When Mo adatom on a free-standing GaS monolayer containing a single top-layer S vacancy (saddle-point geometry for through-sheet diffusion) is calculated with r2SCAN+rVV10, the deformation energy of the sheet is 2.92 eV.
When one Ar atom on free-standing monolayer h-BN with a four-atom hole (one N and its three neighbours) whose 6 rim atoms are replaced by O (TS geometry for crossing the membrane) is calculated with r2SCAN+rVV10, the sheet deformation energy is 0.30 eV and the net magnetic moment is 0.00 μB.
We ran r2SCAN+rVV10 on one Li atom on free-standing monolayer h-BN with a 21.8° tilt boundary of pentagons and heptagons, with B-B bonds (at the transition state for passing through) and found that its deformation energy of the sheet is 1.00 eV.
We ran r2SCAN+rVV10 on isolated Ir atom on a suspended pristine 1H-WSe2 monolayer (saddle-point geometry for through-sheet diffusion) and found that its deformation energy of the sheet is 6.31 eV.
When single Re adatom on a defect-free, free-standing h-BN monolayer (saddle-point geometry for through-sheet diffusion) is calculated with r2SCAN+rVV10, the deformation energy of the sheet is 11.84 eV.
When an isolated Cr atom on suspended defect-free single-layer h-BN, strained 4% biaxially in tension (saddle-point geometry for through-sheet diffusion) is calculated with r2SCAN+rVV10, the deformation energy of the sheet is 10.92 eV.
We ran r2SCAN+rVV10 on Sn adatom on freestanding 1H-MoS2 (monolayer) with one Mo atom substituted by Nb (saddle-point geometry for through-sheet diffusion) and found that its deformation energy of the sheet is 7.62 eV.
We ran r2SCAN+rVV10 on single indium adatom on a suspended hexagonal SiO2 bilayer without defects (saddle-point geometry for through-sheet diffusion) and found that its deformation energy of the sheet is 0.23 eV.